Compound & Space group & Theory & Remark & Mixing enthalpy with respect to I41/a HfZrO₄ and I41/a ZrTiO₄ [meV atom⁻¹] \\
\hline
HfZr₂TiO₈ & I-4, tetragonal & GGA-PBEsol & doubtful: the cell and its end members may not have kept one structure & 3.396 \\